DFT results

Zn2SrO3 [Immm] by r2SCAN -> strongest infrared line 188 cm-1, strongest infrared line's intensity 942 km/mol, total infrared intensity 3576 km/mol, highest polar longitudinal frequency 647 cm-1